Computed values

gaseous RuI2⁻, quartet, anion of: ruthenium diiodide
functional: ωB97X-D3(BJ)
centre-to-ligand Ru–I distance: 2.603 Å
∠I–Ru–I: 180 degrees

gaseous RuI4, name: ruthenium tetraiodide
functional: ωB97X-D3(BJ)
centre-to-ligand Ru–I distance: 2.456 Å
smallest I–Ru–I bond angle: 109 degrees
largest I–Ru–I bond angle: 110 degrees